The Ba_Hf–V_O center in monoclinic HfO2 (P2_1/c) was studied in r²SCAN, where its lowest total energy found for defects 3.57 Å apart minus that of the nearest pair in the 0 charge state equals 1.90 eV, its lowest total energy found for defects 3.73 Å apart minus that of the nearest pair in the 0 charge state equals 2.51 eV, its lowest total energy found for defects 3.92 Å apart minus that of the nearest pair in the 0 charge state equals 2.08 eV, its lowest total energy found for defects 4.28 Å apart minus that of the nearest pair in the 0 charge state equals 2.38 eV, its lowest total energy found for defects 4.52 Å apart minus that of the nearest pair in the 0 charge state equals 2.32 eV and its lowest total energy found for defects 4.77 Å apart minus that of the nearest pair in the 0 charge state equals 2.11 eV.
The V_O–V_O center in monoclinic ZrO2 (P2_1/c) was studied in r²SCAN, where its lowest total energy found for defects 3.97 Å apart minus that of the nearest pair in the +4 charge state equals -0.36 eV, its lowest total energy found for defects 4.03 Å apart minus that of the nearest pair in the +4 charge state equals -0.50 eV, its lowest total energy found for defects 4.81 Å apart minus that of the nearest pair in the +4 charge state equals -0.21 eV and its lowest total energy found for defects 5.03 Å apart minus that of the nearest pair in the +4 charge state equals 0.05 eV.